compound; system; theory; remark; Li effective coordination number; maximum Li displacement from the ideal position [Å]; average bond length at the La sites [Å]; min. La bond length [Å]; La effective coordination number; maximum La displacement from the ideal position [Å]
Sr-site co-substituted SrTiO₃ perovskite (1 La + 1 Li, 8-f.u. cell); lowest arrangement found, stress-free, space group Amm2; r2SCAN+rVV10; not checked against measurements; 5; 0.95; 2.641; 2.556; 10.5; 0.15